Calculated properties

With DFT (r2SCAN), we obtain for Cs2K2OI2 (space group #139) a mean electronic relative permittivity of 2.868 and a long-wavelength refractive index (mean over directions) of 1.694.
With SG4, we obtain for rock-salt PbTe (space group Fm-3m) (+3.6% uniaxial strain along [111]) (remark: doubtful) a mean electronic relative permittivity of 30.07 and a long-wavelength refractive index (mean over directions) of 5.484. Measurements on PbTe (NaCl type, Fm-3m) find an electronic permittivity of 34.3 (8e+18 carriers per cm³, 300 K, p-type, Drude fit, infrared reflectivity). Measurements on unstrained PbTe (Fm-3m) find a refractive index of 5.48 (at 18520 nm).
With AM05, we obtain for CuAl3P2Se2 (space group #115) (remark: doubtful) a mean electronic relative permittivity of 8.110 and a long-wavelength refractive index (mean over directions) of 2.848.
With DFT (PBEsol), we obtain for LiScC (space group #216) (uniaxial ε_[111] = +2%, ε⊥ = 0) (remark: doubtful) a mean electronic relative permittivity of 11.47 and a long-wavelength refractive index (mean over directions) of 3.387.
Calculations on zinc-blende MgSe ((111)-plane biaxial strain: -1.2%) with DFT (PBEsol) yield a mean electronic relative permittivity of 4.734, a long-wavelength refractive index (mean over directions) of 2.176 and a birefringence (extraordinary less ordinary index) of 0.004. Measurements on unstrained MgSe (rock salt, Fm-3m) find a refractive index of 2.44 (at 589 nm). Measurements on unstrained MgSe (rock-salt, Fm-3m) find an electronic permittivity of 5.95.
Calculations on CsAuZnSe2 (space group #67) (+1.12% shear, axes [001] and [100]) with r²SCAN+D4 yield a mean electronic relative permittivity of 5.323 and a long-wavelength refractive index (mean over directions) of 2.307.
With DFT (PBEsol), we obtain for ordered Cd0.75Zn0.25Te (space group #160) (remark: doubtful) a mean electronic relative permittivity of 9.156 and a long-wavelength refractive index (mean over directions) of 3.026.
Calculations on In3GaAl2P4As2 (space group #8) with DFT (r2SCAN) yield a mean electronic relative permittivity of 9.325 and a long-wavelength refractive index (mean over directions) of 3.054.
With r²SCAN+D4, we obtain for Rb3KI4 (space group Cmmm) a mean electronic relative permittivity of 2.686 and a long-wavelength refractive index (mean over directions) of 1.639.
With DFT (PBEsol), we obtain for Fr2K2OI2 (space group #139) (remark: doubtful) a mean electronic relative permittivity of 3.341 and a long-wavelength refractive index (mean over directions) of 1.828.
With r²SCAN+D3(BJ)-ATM, we obtain for rock-salt SrO (space group Fm-3m) a mean electronic relative permittivity of 3.521, a long-wavelength refractive index (mean over directions) of 1.876 and a birefringence (extraordinary less ordinary index) of 0.000. Experimentally, it has an electronic permittivity of 3.31 (NaCl type) and a refractive index of 1.87 (average index).
Calculations on AlAsO4 (space group #13) with r²SCAN+D3(BJ)-ATM yield a mean electronic relative permittivity of 3.709 and a long-wavelength refractive index (mean over directions) of 1.926. In the lab, AlAsO4 (trigonal, P3121) shows a refractive index of 1.596 (at 589.6 nm).
Calculations on ordered Si0.5Ge2.5P4 (space group #9) with DFT (PBEsol) (remark: doubtful) yield a mean electronic relative permittivity of 19.05 and a long-wavelength refractive index (mean over directions) of 4.365.
Calculations on Ag3VSSe3 (space group #160) with DFT (PBEsol) (remark: doubtful) yield a mean electronic relative permittivity of 6.928 and a long-wavelength refractive index (mean over directions) of 2.632.
With DFT (PBEsol), we obtain for KRbLaYTe3S (space group Pm) a mean electronic relative permittivity of 6.216 and a long-wavelength refractive index (mean over directions) of 2.493.
With DFT (PBEsol), we obtain for ordered Mg0.25Zn0.75S0.5Te0.5 (space group #38) (remark: doubtful) a mean electronic relative permittivity of 7.086 and a long-wavelength refractive index (mean over directions) of 2.662.
With r²SCAN+D3(BJ), we obtain for bixbyite In2O3 (space group Ia-3) (+3% biaxial strain in the (111) plane, other dimensions held) a mean electronic relative permittivity of 4.546 and a long-wavelength refractive index (mean over directions) of 2.132. As measured, unstrained In2O3 (Ia-3) has an electronic permittivity of 4.08 (single crystal) and a refractive index of 1.95 (at 1250 nm).
With DFT (PBEsol), we obtain for ordered Ba0.5Sr0.5WO4 (space group #119) a mean electronic relative permittivity of 3.116, a long-wavelength refractive index (mean over directions) of 1.765 and a birefringence (extraordinary less ordinary index) of 0.103.
Calculations on LiCuAl2O4 (space group R-3m) (1 + 1 superlattice) with DFT (PBEsol) yield a mean electronic relative permittivity of 4.280 and a long-wavelength refractive index (mean over directions) of 2.069.
Calculations on YSc3S8 (space group #1) with DFT (PBEsol) yield a mean electronic relative permittivity of 8.891 and a long-wavelength refractive index (mean over directions) of 2.982.
Calculations on Rb2LiInF6 (space group #225) with DFT (LDA) yield a mean electronic relative permittivity of 2.320, a long-wavelength refractive index (mean over directions) of 1.523 and a birefringence (extraordinary less ordinary index) of 0.000.
With DFT (PBEsol), we obtain for Zn3AsCl3 (space group Pm) (remark: doubtful) a mean electronic relative permittivity of 4.671 and a long-wavelength refractive index (mean over directions) of 2.161.
Calculations on Pb2BO3Br (space group #150) with DFT (PBEsol) yield a mean electronic relative permittivity of 4.474, a long-wavelength refractive index (mean over directions) of 2.115 and a birefringence (extraordinary less ordinary index) of -0.006.
Calculations on CsVOBrCl3 (space group #1) ((100)-plane biaxial strain: +2%) with r²SCAN+D3(BJ) (remark: doubtful) yield a mean electronic relative permittivity of 3.192 and a long-wavelength refractive index (mean over directions) of 1.787.